Simulation summary

r2SCAN with HSE06's shift run on amorphous Al73Hf20Y7 oxide (remark: a learned potential made the glass) finished: calculated Eg (Tauc) = 6.04 eV, n at 633 nm = 1.801
r2SCAN with HSE06's shift run on amorphous SiO1.33N0.44 (remark: a learned potential made the glass) finished: calculated Eg (Tauc) = 5.71 eV, n at 633 nm = 1.589
r2SCAN with HSE06's shift run on amorphous Al0.55B0.45O0.95N0.37 (remark: a learned potential made the glass) finished: calculated Eg (Tauc) = 5.18 eV, n at 633 nm = 1.747
r2SCAN with HSE06's shift run on amorphous La50Al40Hf10 oxynitride with 31% N (remark: a learned potential made the glass) finished: calculated Eg (Tauc) = 3.70 eV, n at 633 nm = 2.139
r2SCAN with HSE06's shift run on amorphous Ta2O5–La2O3–Al2O3 (72 mol% Ta2O5, 16 mol% La2O3, 12 mol% Al2O3) (remark: a learned potential made the glass) finished: calculated Eg (Tauc) = 4.81 eV, n at 633 nm = 2.048
r2SCAN with HSE06's shift run on amorphous ZrO2–HfO2–TiO2 (57 mol% ZrO2, 27 mol% HfO2, 16 mol% TiO2) (remark: a learned potential made the glass) finished: calculated Eg (Tauc) = 4.37 eV, n at 633 nm = 2.177
r2SCAN with HSE06's shift run on amorphous HfO2–WO3–La2O3 (56.5 mol% HfO2, 30.5 mol% WO3, 13 mol% La2O3) (remark: a learned potential made the glass) finished: calculated Eg (Tauc) = 4.23 eV, n at 633 nm = 2.054
r2SCAN with HSE06's shift run on amorphous La0.41Zr0.27Si0.23Y0.09O1.15N0.4 (remark: a learned potential made the glass) finished: calculated Eg (Tauc) = 3.87 eV, n at 633 nm = 2.150